Calculated properties

- rhombohedral HgMgSeTe (space group R3m): PBEsol (remark: without LO-TO splitting) maximum zone-center phonon frequency (no LO-TO splitting) 283 cm-1
- Zn2SnSiBi4 (space group I-4): PET-OMAD-S (machine-learned potential) (remark: without LO-TO splitting) maximum zone-center phonon frequency (no LO-TO splitting) 282 cm-1
- rhombohedral InGa6As7 (space group R3m): PET-OMat-S (machine-learned potential) (remark: without LO-TO splitting) maximum zone-center phonon frequency (no LO-TO splitting) 259 cm-1
- trigonal Ga3B3As4P2 (space group P3m1): SevenNet-l3i5 (machine-learned potential) (remark: without LO-TO splitting) maximum zone-center phonon frequency (no LO-TO splitting) 708 cm-1
- tetragonal La2Ir4GaSi3 (space group P-4m2): SevenNet-0 (machine-learned potential) (remark: without LO-TO splitting) maximum zone-center phonon frequency (no LO-TO splitting) 353 cm-1
- La4RuAg3 (space group Pmm2): r2SCAN (remark: without LO-TO splitting) maximum zone-center phonon frequency (no LO-TO splitting) 151 cm-1
- cubic NbGa12 (space group Im-3): PBEsol (remark: without LO-TO splitting) maximum zone-center phonon frequency (no LO-TO splitting) 202 cm-1
- tetragonal Ba2AgAuTe2F2 (space group P-4m2): PBEsol (remark: without LO-TO splitting) maximum zone-center phonon frequency (no LO-TO splitting) 231 cm-1
- tetragonal ZrPt5Ag2 (space group I4/mmm): MACE-MPA-0 (machine-learned potential) (remark: without LO-TO splitting) maximum zone-center phonon frequency (no LO-TO splitting) 184 cm-1
- monoclinic Fe3CoPt2 (space group C2/m): r2SCAN (remark: without LO-TO splitting) maximum zone-center phonon frequency (no LO-TO splitting) 253 cm-1
- tetragonal HfPd8 (space group I4/mmm): PET-OMat-S (machine-learned potential) (remark: without LO-TO splitting) maximum zone-center phonon frequency (no LO-TO splitting) 192 cm-1
- tetragonal LaCoSnN (space group P4/nmm): MACE-MPA-0 (machine-learned potential) (remark: without LO-TO splitting) maximum zone-center phonon frequency (no LO-TO splitting) 413 cm-1